Computed values

- hexagonal Ba2CuAgP2 (No. 187): r2SCAN+rVV10 volume 24.5 Å³/atom
- orthorhombic CaMg5Ag2 (No. 71): r2SCAN elastic constant (C11) 43.1 GPa, elastic constant (C12) 33.0 GPa, elastic constant (C13) 41.9 GPa, elastic constant (C22) 80.0 GPa, elastic constant (C23) 24.6 GPa, elastic constant (C33) 63.2 GPa
- CrFeP2 (Pmn21): r2SCAN volume 12.3 Å³/atom
- orthorhombic Sr4Al3Ge (No. 25): r2SCAN plasma frequency 2.31 eV, rms Fermi velocity 3.14 ×10⁵ m/s, resistivity times mean free path 32.0 ×10⁻¹⁶ Ω m², lowest plasma frequency 1.40 eV, highest plasma frequency 2.80 eV, resistivity times mean free path along best axis 24.0 ×10⁻¹⁶ Ω m²